[r2SCAN+rVV10] α-cristobalite SiO2(101) with 4.9 single silanols per nm², reaction Al-O-H* + Hf(NMe2)4 → Al-O-Hf(NMe2)3* + HNMe2 (next cycle's ligand exchange; following O-H* + AlMe3 → O-AlMe2* + CH4 and then O-AlMe2* + H2O → O-AlMe(OH)* + CH4 and then O-AlMe(OH)* + H2O → O-Al(OH)2* + CH4; the grafted Al is bonded to one O and one OH of the surface), 1.63 nm² cell (remark: this method missed its lab check on barriers; a barrierless path may exist; a higher saddle may lie on the way; a lower path may exist; other bonds change too): activation barrier (from the adsorbed state) = 0.65 eV, transition-state energy (relative to the separated reactants) = -1.49 eV, reverse barrier (from the adsorbed products) = 0.83 eV, overall barrier (largest rise from any state to a later one, desorption included) = 1.62 eV
[RPBE//r2SCAN+rVV10] clean Si(001)-2×1, reaction NH3(g) → NH2* + H* (dissociative adsorption) at the two atoms of one dimer (bare Si and bare Si), 2.36 nm² cell (remark: r2SCAN+rVV10 missed its lab check on barriers): activation barrier (from the adsorbed state) = 0.98 eV, transition-state energy (relative to the separated reactants) = -0.11 eV, reverse barrier = 1.60 eV